{"compound": "Sn2YZr", "space_group": "#6", "method": "PET-MAD-S 1.6 (machine-learned potential)", "highest phonon frequency at q = 0 for the cell used in the calculation [cm-1]": 209.2}
{"compound": "Al2Mg3Se6", "space_group": "#146", "method": "B3PW91", "calculated Eg [eV]": 3.48}
{"compound": "GeO4Zr", "space_group": "#109", "system": "using the ZrPbO4 cell parameters", "method": "GW (G0W0 from HSE06)", "calculated Eg [eV]": 2.96}
{"compound": "As2BaNiRu", "space_group": "#119", "method": "AM05", "mean density of states in a window of roughly ±0.2 eV centred on EF [states/eV per atom]": 0.796}
{"compound": "L12 Fe3Ga", "system": "+1.5% shear, axes [001] and [110]", "method": "r²SCAN", "calculated Eg [eV]": 0.00}
{"compound": "BaBiO6Sb", "space_group": "#149", "method": "HSE", "frequency of the lowest Γ-point optical mode (negative values denote imaginary frequencies) [cm-1]": 85.86}
{"compound": "Mg5S2Te4Zn", "space_group": "#156", "system": "-1.2% isotropic strain within the (0001) plane", "method": "GGA-PBEsol", "average volume per atom [Å^3/atom]": 28.2}
{"compound": "Ba8GeO16Si3", "space_group": "#6", "method": "GGA-PBEsol", "average volume per atom [Å^3/atom]": 15.9}
{"compound": "Zn3InAlS6", "space_group": "R3m", "method": "rVV10", "calculated Eg [eV]": 0.00}
{"compound": "Ag2InSnSb2", "space_group": "R3m", "system": "-2.25% uniaxial strain along [0001]", "method": "HSE", "frequency of the lowest Γ-point optical mode (negative values denote imaginary frequencies) [cm-1]": 31.92}
{"compound": "Hf2LiNZr", "space_group": "#123", "method": "GGA-PBEsol", "B0 [GPa]": 135}
{"compound": "CdF6Tl2Zn", "space_group": "#123", "system": "(001)-plane biaxial strain: +2.4%, cell clamped out of plane", "method": "GGA-PBEsol", "strain energy per atom [meV/atom]": 8.585, "mean in-plane stress (negative in compression) [GPa]": 3.442}
{"compound": "La2MgN2", "space_group": "#139", "method": "r²SCAN+D3(BJ)", "average volume per atom [Å^3/atom]": 19.2}
{"compound": "Al3Au2Y", "space_group": "#191", "method": "GGA-PBEsol", "remark": "without LO-TO splitting", "highest-frequency Γ mode without LO–TO splitting [cm-1]": 435}
{"compound": "Mg3S5Zn2", "space_group": "#166", "method": "DFT-LDA", "average volume per atom [Å^3/atom]": 16.5}
{"compound": "MgCd4Se5", "space_group": "I-4m2", "method": "GGA-PBEsol", "remark": "without LO-TO splitting", "highest-frequency Γ mode without LO–TO splitting [cm-1]": 295}
{"compound": "Ga5P2As2Sb", "space_group": "I-4m2", "method": "r²SCAN", "E_form [eV per atom]": -0.40}
{"compound": "Ruddlesden-Popper Ba2O4Zr", "method": "evGW@r²SCAN", "calculated Eg [eV]": 5.28}
{"compound": "Al8CoFeTi2", "space_group": "#139", "system": "using the Mn2FeCoAl8 cell parameters", "method": "HISS", "calculated Eg [eV]": 0.00}
{"compound": "Al3AsNP", "space_group": "#156", "system": "under uniaxial strain of +2% in the [1-100] direction, other dimensions fixed", "method": "CAM-B3LYP", "calculated direct gap Eg,dir [eV]": 2.893, "strain energy per atom [meV/atom]": 2.918, "uniaxial stress σ (positive in tension) [GPa]": 2.066}
{"compound": "TaPb2CGe2", "space_group": "I-4m2", "method": "HSE", "calculated Eg [eV]": 0.00}
{"compound": "GaN4Sc3", "space_group": "#139", "system": "at 2.5 gigapascals", "method": "GGA-PBEsol", "frequency of the lowest Γ-point optical mode (negative values denote imaginary frequencies) [cm-1]": 115.8}
{"compound": "As2BaSr", "space_group": "#187", "system": "using the BaCaAs2 cell parameters", "method": "r²SCAN", "calculated Eg [eV]": 0.21}
{"compound": "Se4Sr5Te", "space_group": "#139", "system": "at 1 gigapascals", "method": "PET-MAD-S 1.6 (machine-learned potential)", "remark": "without LO-TO splitting", "highest-frequency Γ mode without LO–TO splitting [cm-1]": 190}